DFT results

Within r²SCAN, Pd₂CaGeSi [I4mm] is found to have a cell volume per atom of 18 Å3/atom.
Within r²SCAN, Mg₃RuPt₁₂ intermetallic [P4/mmm] is found to have a cell volume per atom of 15 Å3/atom.
Ba₂Hf₃Se₈ (barium hafnium selenide) [C2/m] was studied in r²SCAN+rVV10, where its cell volume per atom equals 30 Å3/atom.
Within r²SCAN, Hf₃TiSb₂ (hafnium titanium antimonide) [Immm] is found to have a cell volume per atom of 21 Å3/atom.
TiMgSiO₅ [Cc] was studied in r²SCAN, where its cell volume per atom equals 11 Å3/atom.
C19H16BrP [P21] was studied in r²SCAN+rVV10, where its cell volume per atom equals 10 Å3/atom.
Within r²SCAN+U+rVV10, VRb₂Br₄Cl₂ [I4/mmm] is found to have a cell volume per atom of 29 Å3/atom.
Within r²SCAN, K₄InPu₃O₁₂ (potassium indium plutonium oxide) [I4/mmm] is found to have a cell volume per atom of 15 Å3/atom.
Pd₂Ag₃ intermetallic [P4/mmm] was studied in r²SCAN, where its cell volume per atom equals 16 Å3/atom.
Within r²SCAN, Ni₃Pt₁₃ intermetallic [Amm2] is found to have a cell volume per atom of 15 Å3/atom.
Within r²SCAN, ScTi₅N₆ (scandium titanium nitride) [C2/m] is found to have a cell volume per atom of 10 Å3/atom.
Within r²SCAN, Ta₅Ga₂Ge (tantalum gallium germanide) [I4/mcm] is found to have a cell volume per atom of 17 Å3/atom.
Mg₃Pd₁₂Sb (magnesium palladium antimonide) [P4/mmm] was studied in r²SCAN, where its cell volume per atom equals 15 Å3/atom.
Within r²SCAN, MgTa₂Pd₉ intermetallic [I4/mmm] is found to have a cell volume per atom of 15 Å3/atom.
Within r²SCAN, TiCu₅Zn₆ intermetallic [Immm] is found to have a cell volume per atom of 13 Å3/atom.
Sr₄PtAg intermetallic [P4/mmm] was studied in r²SCAN, where its cell volume per atom equals 36 Å3/atom.
Within r²SCAN+rVV10, K₃In₄Br₈ (potassium indium bromide) [C2/m] is found to have a cell volume per atom of 37 Å3/atom.
K₄O₆ [Cc] was studied in r²SCAN, where its cell volume per atom equals 17 Å3/atom.
Within r²SCAN, LaNiZn₂Ga intermetallic [Imm2] is found to have a cell volume per atom of 18 Å3/atom.
Within r²SCAN, Ni2IrPdSi2 [P4mm] is found to have a cell volume per atom of 12 Å3/atom.
La4Mg3Co2 [P2/m] was studied in r²SCAN, where its cell volume per atom equals 27 Å3/atom.
Within r²SCAN, Hf₂Ni₂GaBi intermetallic [I4̄2d] is found to have a cell volume per atom of 18 Å3/atom.
Within r²SCAN, Mg₂Na₃SbO₆ [C2/m] is found to have a cell volume per atom of 11 Å3/atom.
Within r²SCAN, La₄RuRh₂ intermetallic [C2/m] is found to have a cell volume per atom of 26 Å3/atom.